Simulation summary

## Ta₃Si₅C₈ in P3m1, #156
PET-OMAD-S (machine-learned potential) results
G_VRH: 92.99 GPa
Young's modulus E in the Hill approximation: 242.3 GPa
single-crystal elastic constant C11: 375.4 GPa
single-crystal elastic constant C12: 108.5 GPa
single-crystal elastic constant C13: 116.0 GPa
single-crystal elastic constant C33: 411.6 GPa

## Rb₂K₂CdP₂ in R3̄m, #166, Sr substitutional on Rb, 1 out of 8
DFT-HSE06 results
maximum site-projected spin moment: 0.023 Bohr magnetons

## Sc₃RuAl₃Sn₂ in P6̄2m, #189
DFT-HSE06 results
N(E) within ~0.4 eV of E_F: 0.195 states/eV per atom

## SrMgZnGa₂ in I4̄m2, #119, Cd substitutional on Ga, 1 out of 10
HISS results
N(E) within ~0.4 eV of E_F: 0.366 states/eV per atom

## Ba₃SiS₄O in R3m, #160
DFT-HSE06 results
volume per atom: 28.0 Å^3/atom

## Y2Ni4AlSi3 in C222, Ge substituting for Si (4-fold site), 1 in 9
DFT-HSE06 results
substitution energy E_sub: 0.24 eV

## BaRh₂Zn₂ in I4/mmm, #139, Sr substitutional on Ba, 1 out of 5
DFT-PBEsol results
substitution energy E_sub: -0.20 eV

## BaSrCa₂Pt in P2/m, #10
DFT-r2SCAN results
N(E) within ~0.4 eV of E_F: 0.767 states/eV per atom

## LaTaN₂O in Pmc2₁, #26, Zr substitutional on La (8-fold site), 1 out of 8
DFT-r2SCAN results
lattice parameter a: 8.138 Å
b-axis lattice constant: 5.674 Å
cell length c: 5.659 Å
⟨d_NN⟩ (dopant site, 8-fold coordination): 2.520 Å
volumetric strain based on volume per atom: -1.970 %

## BaPdTe, thin film exposing the (110) face, thickness t ≈ 11 Å (ordered-cell indices), Ca substitution at the outermost Ba sites
DFT-r2SCAN results
ionization potential: 4.08 eV

## NbPdGe in Pnma, #62
DFT-r2SCAN results
elastic Debye temperature θ_D: 350.0 K

## Ga₄Al₃N₇ in R3m, #160
PET-OMat-S (machine-learned potential) results
heat of formation: -0.91 eV/atom